Computed values

r2SCAN run on Si on the Sc site at the coincidence interface between Al3Sc(111) and Ti-terminated TiN(111), solute on an Sc site 3.6 Å from the interface, one per 0.87 nm², 1:4 cell match, 0° rotation, TiN strain -3.4% and -3.4% (remark: not checked against measurements; an idealized interface, with no sites tried inside the TiN) finished: E_seg relative to a substitutional site in bulk Al3Sc (negative if bound) = -0.08 eV
r2SCAN+rVV10 run on 4H-polytype SiC(11-20) covered by H, reaction NH2(g) + H* → NH3(g) (abstraction by a radical) at a surface Si atom, 1.07 nm² surface cell (remark: not checked against measurements) finished: energy of adsorption before reaction, with negative values for bound states = -0.21 eV, overall reaction energy, from separated reactants to separated products = -0.91 eV, energy change from separated reactants to products still adsorbed on the surface = -1.12 eV, E_des (product) = 0.21 eV
RPBE run on single Mo adatom on Cu(111) with Sb in a quarter of its top layer (remark: the same calculation in r2SCAN+rVV10 missed its lab check on metal adatoms; functionals disagree on its spin; the added element's arrangement is assumed) finished: adsorption energy relative to the free atom (negative = bound) = -2.043 eV
r2SCAN run on amorphous InGaZnO4 (cooled at 3 K/ps), O atom (bonded to 1 Ga and 2 Zn; 3.39 Å from the defect) at interstitial H (charge +1; as a hydroxyl; nearest metals Ga at 2.3 Å, Zn at 2.4 Å, Zn at 2.5 Å, Ga at 2.6 Å and Zn at 3.2 Å) (remark: such values missed their lab check; a learned potential made the glass) finished: C_Q (e²qQ/h) of ¹⁷O = 3.77 MHz, asymmetry η_Q of the quadrupole coupling tensor = 0.78